Computed values

When Sc2InGaO6 (R-3) is calculated with r²SCAN, the mixing energy relative to ScInO3 and ScGaO3 in the R-3 structure is 4.703 meV per atom.